Computed values

Within DFT-r2SCAN, indium niobium oxide (InNb3O8) (space group Cmcm, #63) is found to have a net spin moment of 0.0 Bohr magnetons per atom.